Calculations on Bi2 K3 Tl3(021) surface (space group No. 63) with r2SCAN yield an electron work function of 2.93 eV. With r2SCAN, we obtain for Cu2 La2 Pd3 (space group No. 63) an elastic shear modulus of 19 GPa and a Young's modulus of elasticity of 54 GPa. Calculations on the (131) surface of ZrGe2 (space group Cmcm) with r2SCAN yield a surface energy σ of 1.27 J/m^2. With a photodiode's simulation (drift-diffusion, with HSE06's gap and AMSET on r2SCAN's bands), we obtain for Cu1 Lu1 S3 Sr1 (space group No. 63) (remark: for evenly absorbed light, since the calculation absorbs none) a photodiode 3 dB bandwidth of 5.61 GHz and a saturation photocurrent density of 2296.2 A/cm². With r2SCAN, we obtain for pyrite-type nickel disulphide(100) surface a surface energy σ of 0.53 J/m^2. Calculations on Ga1 Sc5 Te4(310) surface (space group No. 87) with r2SCAN+rVV10 yield an electron work function of 3.62 eV. With HSE06+D3, we obtain for Pb1 Sb2 Te4 (space group No. 166) a volume per atom of 31.1 Å3/atom. Calculations on NaCl-type manganese monotelluride with r2SCAN+rVV10 yield a volumetric mass density of 6.21 g/cc, an energy relative to competing phases of 57 meV/atom and a cohesive energy (E_coh) of 3.48 eV/atom. As measured, MnTe (P63/mmc) has a cohesive energy of 585 kJ/mol, or 3.03 eV per atom (heats of formation). As measured, MnTe (hexagonal, P63/mmc) has a density of 6 g/cm³ (298 K).